* K4ZrS4 in P42/nmc: r2SCAN+rVV10 density 2.26 g/cm^3, energy relative to the most stable decomposition products 8 meV atom⁻¹, cohesive energy 4.04 eV/atom